Calculated properties

| crystal | system | functional | remark | result |
|---|---|---|---|---|
| oxygen interstitial (O_i) in the vicinity of the SiO2–4H-SiC(1-100) interface | d = 0.1 Å into a-SiO2 (interface 2), coordination 1 C + 2 Si for charge +2 and 2 Si for charge -2 | r2SCAN meta-GGA | one site in one model; one charge is only metastable; its rebonding leaves an atom further out short of a bond; its depth differs with its charge; the same calculation in HSE06 missed its lab check | position of the 0/-1 charge transition level relative to the valence-band maximum of 4H-SiC 2.74 eV |
| oxygen interstitial (O_i) in the vicinity of the Al2O3–4H-SiC(0001) interface | 0.4 Å into the amorphous Al2O3 from interface 2, the C face, (000-1), of 4H-SiC against Al2O3, bonded to 1 C + 2 Si at charge +2, bonded to 1 Al + 1 C at charge -2 | TASK | one site in one model; includes a wider rearrangement of the stack; involves a charge that breaks a bond of the interface's own; not converged with the cell's size; the same calculation in HSE06 missed its lab check | position of the 0/-2 charge transition level relative to the valence-band maximum of 4H-SiC 0.54 eV |